Computed values

r2SCAN+U, at the ground state's structure gives MgRbF3 [P63/mmc] an estimated depth of Eu²⁺'s 5d level below the conduction band of 0.89 eV.
r2SCAN+U ΔSCF estimate gives NaKSiO3 [P21] (site: K) an estimated depth of Eu²⁺'s 5d level below the conduction band of 0.11 eV.
r2SCAN+U, at the ground state's structure gives AlNaK2P2 [Ibam] an estimated depth of Eu²⁺'s 5d level below the conduction band of 0.79 eV.
r2SCAN+U, at the ground state's structure gives Al2SrSe4 [Cccm] an estimated depth of Eu²⁺'s 5d level below the conduction band of 0.92 eV.
r2SCAN+U, at the ground state's structure gives SrHI [P4/nmm] an estimated depth of Eu²⁺'s 5d level below the conduction band of 0.89 eV.
r2SCAN+U, at the ground state's structure gives BaBr2 [Pbca] an estimated depth of Eu²⁺'s 5d level below the conduction band of 1.11 eV.
r2SCAN+U, at the ground state's structure predicts that SrBeF4 [Pnma] has an estimated depth of Eu²⁺'s 5d level below the conduction band of 0.76 eV.
r2SCAN+U, at the ground state's structure gives α-SrBr2 an estimated depth of Eu²⁺'s 5d level below the conduction band of 1.29 eV.
r2SCAN+U, at the ground state's structure predicts that CaCN2 [Pnma] has an estimated depth of Eu²⁺'s 5d level below the conduction band of 0.85 eV.